Formula & Symmetry & Method & Remark & Result \\
\hline
R$\bar{3}$c Al$_2$O$_3$ (0001) with a R$\bar{3}$m RbTbS$_2$ (0001) overlayer & - & r²SCAN+rVV10 & - & work of separation 0.479 J/m²; shortest distance across 2.51 Å; interface dipole -2.71 eV \\
P2/c GdTaO$_4$ (010) with a Pnma NiGe (101) overlayer & - & r²SCAN+rVV10 & - & shortest distance across 1.98 Å; interface dipole 0.773 eV \\
Pa2VS6 & C2/m & r²SCAN+rVV10 & - & net magnetic moment 0.0 μB/atom \\
P4/mmm NbIr (100) with a Pm$\bar{3}$m NdB$_6$ (111) overlayer & - & r²SCAN+rVV10 & - & work of separation 3.24 J/m²; shortest distance across 2.07 Å; contact potential -0.336 eV \\
junction between In$_x$Ga$_{1-x}$As (x = 0.8125) and In$_x$Al$_{1-x}$As (x = 0.75), pseudomorphic on In$_{0.625}$Al$_{0.375}$As(001) & - & HSE06 + SOC & - & electron barrier from the first layer into the second 0.303 eV; hole barrier from the first layer into the second 0.151 eV; theoretical first layer's gap 0.412 eV; theoretical second layer's gap 0.866 eV \\
monolayer Mo$_x$W$_{1-x}$Te$_2$ (x = 0.75) stacked on monolayer PtSSe & - & r²SCAN+rVV10 with HSE06 band edges & this method failed a lab check: barrier for holes & hole barrier from the lower sheet into the upper -0.986 eV \\
P4/nmm SnO (001) with a Pnma YCuS$_2$ (101) overlayer & - & r²SCAN+rVV10 & - & work of separation 0.480 J/m²; shortest distance across 2.58 Å; interface dipole 0.584 eV \\
Pmn2$_1$ Cu$_2$HgSiS$_4$ (110) with a Pnma LaAsTe (100) overlayer, coincidence cell 2 & - & r²SCAN+rVV10 & - & work of separation 1.15 J/m²; shortest distance across 2.43 Å; interface dipole -1.83 eV \\
junction between Ba$_x$Pb$_{1-x}$HfO$_3$ (x = 0.5) and BaSnO$_3$, pseudomorphic on BaSnO$_3$(001) & - & a dielectric-dependent hybrid + SOC & - & hole barrier from the first layer into the second 0.892 eV; theoretical first layer's gap 4.46 eV; theoretical second layer's gap 3.03 eV \\
Au$_3$Ca on an a-SiO$_2$ substrate & - & r²SCAN with HSE06 band edges & a learned potential made the glass; doubtful & hole barrier 5.81 eV \\
ZrSSe on HfS2 & - & r²SCAN+rVV10 with HSE06 band edges & - & electron barrier from the lower sheet into the upper -0.0775 eV \\
Fm-3m Au(100) on Pm-3m Na3OCl(100) & - & r²SCAN+rVV10 with HSE06 band edges & this method failed a lab check: a barrier's change between two metals on one substrate & electron barrier 1.31 eV; hole barrier 2.35 eV \\
P-6m2 WC(10-10) on P63/mmc InSe(0001) & - & r²SCAN+rVV10 & this method failed a lab check: work of separation & work of separation 0.337 J/m² \\
R-3m Sr3P2O8(0001) on Fm-3m Mg2Si(111) & - & r²SCAN+rVV10 with HSE06 band edges & - & valence offset (film less substrate) -3.97 eV; conduction offset (film less substrate) 3.03 eV \\
Cmcm La$_3$TaO$_7$ (110) with a Fm$\bar{3}$m Au (111) overlayer & - & r²SCAN+rVV10 & this method failed a lab check: work of separation & work of separation 0.759 J/m² \\
P6$_3$/mmc MoSe$_2$ (0001) on top of R$\bar{3}$m KNdS$_2$ (0001) & - & r²SCAN+rVV10 with HSE06 band edges & 4f levels left out & valence offset (film less substrate) -0.568 eV; conduction offset (film less substrate) -2.24 eV \\